Computed values

AlPO4 (Pnma); DFT (LDA); calculated minimum direct energy gap: 5.764 eV
NbWO5 (Amm2); DFT-PBE; atomic volume: 13.8 A^3/atom
In2AlP3 (P3m1); HSE03; calculated minimum direct energy gap: 1.909 eV
CaSrTi2O6 (P4mm); MACE-MPA-0 (machine-learned potential); atomic volume: 12.2 A^3/atom